DFT results

| Compound | Space group | Case | Theory | Remark | Result | experiment |
|---|---|---|---|---|---|---|
| orthorhombic HfCoSi₂(001) surface | Cmcm | 5.8 Å film | HSEsol | - | WF 4.6 eV | - |
| orthorhombic Mg₁₄ZrAl | Amm2 | - | r2SCAN+rVV10 | - | DOS near E_F (about ±0.4 eV) 0.439 states/eV per atom | - |
| tetragonal La₂Mo₂O₇ | I4₁/amd | S atom occupying an O lattice site (next to 4 La), 1 in 28 | DFT-HSE06 | - | degree of spin polarisation around E_F 100 %; total magnetic moment per cell 16 μ_B | - |
| tetragonal MgC₂ | P4₂/mnm | Pb atom occupying a Mg lattice site, 1 in 16 | DFT-r2SCAN | - | energy of substitution 4.1 eV | - |
| tetragonal Ti₄CuBi₂(101) surface | I4/mcm | 4.4 Å film | DFT-HSE06 | - | computed E_gap 0.0 eV | - |
| SrAuAs | I41md | (110) surface, 4.6 Å film | DFT (LDA) | doubtful: it includes the strain energy of another functional's geometry | specific surface energy 0.8 J/m^2 | - |
| CdHg2Mg2S4Se | Imm2 | - | r2SCAN-L | - | DOS near E_F (about ±0.4 eV) 0.208 states/eV per atom | - |
| tetragonal YMn₂Si₂(100) surface | I4/mmm | 7.7 Å film | DFT-HSE06 | - | computed E_gap 0.0 eV | - |
| rhombohedral Ag₃AsO₄ | R3c | P atom occupying an O lattice site (1-fold site), 1 in 16 | rMS-RPBEl | doubtful: it includes the strain energy of another functional's geometry | energy of substitution 1.5 eV | - |
| monoclinic Sb₂STe₂ | P2/m | two-dimensional crystal, 2 layers | rev-vdW-DF2 | - | computed E_gap 0.3 eV | - |
| cubic TaB | Fm3̄m | - | WC | - | DOS near E_F (about ±0.4 eV) 0.205 states/eV per atom | - |
| monoclinic Cd₄Sn₈Zn₄O₁₅N | Cm | - | r2SCAN+rVV10 | doubtful: the moment doesn't fit the electron count, so bands are partly filled on this k-mesh | maximum local spin moment 0.116 μ_B | - |
| monoclinic Al₂GaS₃ | C2/m | - | PET-OMAD-S+D3(BJ) (machine-learned potential) | - | B_0 34 GPa | - |
| monoclinic Ga₃AlBAs₅(010) surface | Cm | 5.8 Å film | DFT-HSE06 | - | electron affinity χ 4.8 eV | - |
| rutile HfO2 | P42/mnm | - | DFT-HSE06 | - | lattice parameter a 4.839 Å; unit cell dimension c 3.224 Å; density 9.260 g/cm³; average nearest-neighbor distance 2.090 Å; mean separation ⟨d⟩ between hafnium and its 6 closest neighbors 2.091 Å | HfO2 (phase not stated): density 10.108 g/cm³ (X-ray diffraction) |
| Hf2TiSnS8 | C2/m | sheet, 1 layer | optB88-vdW | - | harmonic mean of the directional hole effective masses 0.355 m_0 | - |
| monoclinic Yb₃LuO₄Cl₄ | Pm | - | rev-vdW-DF2 | - | mean separation ⟨d⟩ between ytterbium and its 4 closest neighbors 2.214 Å; mean separation ⟨d⟩ between lutetium and its 4 closest neighbors 2.221 Å | - |
| VRh8 | - | (100) film, about 8 Å thick ({110} on the underlying cubic axes), with Ir for the outermost Rh | DFT (LDA) | - | DOS near E_F (about ±0.2 eV) 1.220 states/eV per atom | - |
| tetragonal Sc₅Ru₄In(101) surface | P4/mmm | 12.6 Å film | vdW-DF2 | - | WF 3.4 eV | - |
| TlO3Cl | R3m | (11-20) surface, 8.9 Å film | DFT-r2SCAN | - | VBM depth below vacuum 7.0 eV | - |
| cubic Rb₂RuI₆(111) surface | Fm3̄m | 19.1 Å film | DFT-PBEsol | - | WF 5.3 eV | - |
| Pd5Cu5B2 | F-43m | neutral O interstitial, 24-atom cell | DFT-r2SCAN | - | DOS near E_F (about ±0.4 eV) 0.325 states/eV per atom | - |
| trigonal Y₃Sb₂Se | P3̄m1 | P atom occupying a Se lattice site, 1 in 4 | PET-MAD-S 1.6 (machine-learned potential) | - | energy of substitution 0.2 eV | - |
| monoclinic Ga₅AlP₄As₂ | Pm | - | DD-r2SCANH | - | computed widest band gap in the vicinity of the Fermi level 2.153 eV; computed electronic gap between occupied and empty levels 2.153 eV | - |